Computed values

* Rh7Ir2 [P-31m], (10-10) surface: r²SCAN+rVV10 surface energy γ 3.20 J m⁻²
* Th5Pd2 [C2/c], (11-1) surface: DFT-r2SCAN surface energy γ 1.17 J m⁻²
* Al2SiTe [Pna2_1], (210) surface plane: r²SCAN+rVV10 surface energy γ 0.78 J m⁻²
* MgP2 [I4122], (211) surface: DFT-r2SCAN (remark: may be polar) surface energy γ 0.78 J m⁻²
* BeSiSbP [Cc], (110) surface plane: DFT-r2SCAN surface energy γ 0.95 J m⁻²
* ordered GeTe0.75Se0.25 [R3m], (11-20) surface plane: DFT-r2SCAN surface energy γ 0.28 J m⁻²
* Li3MgZn [Cmcm], (001) surface: DFT-r2SCAN surface energy γ 0.62 J m⁻²
* ScCoGa5 [P4/mmm], (100) surface plane, non-spin-polarized: DFT-r2SCAN surface energy γ 1.33 J m⁻²
* Ti6Rh7Al16 [Fm-3m], (110) surface plane: DFT-r2SCAN surface energy γ 1.87 J m⁻²
* barite-type barium selenate, (211) surface plane: r²SCAN+rVV10 surface energy γ 0.59 J m⁻²
* KSnAs [P6_3mc], (11-20) surface plane: r²SCAN+rVV10 surface energy γ 0.62 J m⁻²
* Tc3Fe13 [Amm2], (120) surface plane: DFT-r2SCAN surface energy γ 2.67 J m⁻²
* Y5CSe4 [I4/m], (001) surface plane: r²SCAN+rVV10 surface energy γ 0.75 J m⁻²
* Sr2FeAl3O8 [P2_1], (010) surface plane: DFT-r2SCAN surface energy γ 1.41 J m⁻²
* AgCrSnSe2S2 [Imm2], (011) surface plane: DFT-r2SCAN (remark: may be polar) surface energy γ 0.41 J m⁻²
* calcium titanium trioxide [R-3c], (01-15) surface plane: DFT-r2SCAN surface energy γ 1.22 J m⁻²
* LaMnSi2 [Cmcm], (170) surface plane: DFT-r2SCAN surface energy γ 1.19 J m⁻²
* Cu6ZnFe2Sn3S12 [I-4], (114) surface plane: DFT-r2SCAN (remark: may be polar) surface energy γ 0.47 J m⁻²
* Sc5Ga2Bi [I4/mcm], (103) surface: DFT-r2SCAN surface energy γ 1.16 J m⁻²
* Sc2SiTe [R-3m], (10-17) surface: DFT-r2SCAN surface energy γ 0.81 J m⁻²
* Bi3In5O12 [Ia-3d], (211) surface plane: DFT-r2SCAN surface energy γ 0.92 J m⁻²
* InHf3N2 [P6_3/mmc], (10-12) surface plane: DFT-r2SCAN surface energy γ 1.72 J m⁻²
* Ti8C4N [R-3m], (0001) surface plane: DFT-r2SCAN surface energy γ 2.41 J m⁻²
* Ta6Mo [C2/m], (20-3) surface plane: DFT-r2SCAN surface energy γ 2.66 J m⁻²
* NdPd2Sn2 [P4/nmm], (112) surface plane: DFT-r2SCAN surface energy γ 0.98 J m⁻²
* Hf2GaN [P6_3/mmc], (20-21) surface plane: DFT-r2SCAN surface energy γ 1.82 J m⁻²
* Dy5AuTl4 [P4/mmm], (110) surface: DFT-PBEsol surface energy γ 0.96 J m⁻²
* Cr8O21 [P1], (10-2) surface: DFT-r2SCAN surface energy γ 0.39 J m⁻²
* Sr2Ga [Pnma], (011) surface plane: DFT-PBEsol surface energy γ 0.58 J m⁻²
* monoclinic N2O4 [P21/c], (010) surface: r²SCAN+rVV10 surface energy γ 0.16 J m⁻²
* Ba3TiNb4O15 [Pc], (101) surface plane: DFT-r2SCAN surface energy γ 0.97 J m⁻²
* SrCaP2 [P-62m], (10-10) surface: DFT-r2SCAN surface energy γ 1.01 J m⁻²